| crystal | symmetry | system | theory | bulk modulus B [GPa] |
|---|---|---|---|---|
| SrCa3Mg4 intermetallic | P4/mmm, tetragonal | - | vdW-DF-cx | 24 |
| CdHgZn2Te4 | Cm | - | PET-OMat-S (machine-learned potential) | 37 |
| Nb2RhCo3 intermetallic | R-3m, rhombohedral | - | MACE-MPA-0 (machine-learned potential) | 232 |
| RbKP6 (rubidium potassium phosphide) | P4/nbm, tetragonal | - | PET-MAD-S 1.6 (machine-learned potential) | 9 |
| Pd2AuCoSn4 intermetallic | P-3m1, trigonal | - | MACE-MPA-0 (machine-learned potential) | 90 |
| BC3Os2 | Fmm2, orthorhombic | - | r2SCAN | 251 |
| HfSe2Te2Ti | Cm, monoclinic | - | r2SCAN+D3(BJ) | 30 |
| ScMnGa | P4/nmm | - | PBEsol | 95 |
| FrK2NbO4 | I-42m | - | PET-MAD-S 1.6 (machine-learned potential) | 35 |
| LaLiIn intermetallic | P63/mmc, hexagonal | - | PET-MAD-S 1.6 (machine-learned potential) | 40 |
| CsCdBiBr6 | P-31c | - | PET-MAD-S 1.6 (machine-learned potential) | 15 |
| SrAg3Al2 intermetallic | P6/mmm, hexagonal | - | MACE-MPA-0 (machine-learned potential) | 54 |
| Ti5CoSi2 (titanium cobalt silicide) | P-4m2, tetragonal | - | PET-OMat-S (machine-learned potential) | 136 |
| PtCo4Ni3 intermetallic | P3m1, trigonal | - | PET-OMat-S (machine-learned potential) | 203 |
| Fe2Co3PtNi2 | Pmm2 | - | MACE-MPA-0 (machine-learned potential) | 198 |
| Mg2CdZnTe4 | Pm | - | SevenNet-l3i5 (machine-learned potential) | 35 |
| MgCrRh2 intermetallic | P4/mmm, tetragonal | - | PBEsol | 162 |
| ZrNbAg12Sb2 (zirconium niobium silver antimonide) | I4/mmm, tetragonal | on the lattice of ZrNbPd12Sb2 | r2SCAN | 219 |
| CoNi2 intermetallic | C2/m, monoclinic | - | PET-OMat-S (machine-learned potential) | 186 |
| As2P3TeY6 | C2/m, monoclinic | - | PBEsol | 85 |
| Sc4Co2NiZn intermetallic | R-3m, rhombohedral | - | HSE06 | 112 |
| Al3F4InS4 | P3m1, trigonal | - | r2SCAN+D3(BJ) | 37 |
| As2Sc4Se3 | C2/m, monoclinic | - | SevenNet-0 (machine-learned potential) | 46 |
| AgAl2S4 (silver aluminum sulfide) | P-42m, tetragonal | - | PBEsol | 44 |